Calculated properties

Crystal	Symmetry	Method	Wavelength (dip in reflectance) [nm]	Reflectance (dip in reflectance) [%]
Al6Cu6Hf	Immm, no. 71	r²SCAN	410	53
Ga16Co3Er4	P4/mmm, no. 123	r²SCAN	570	57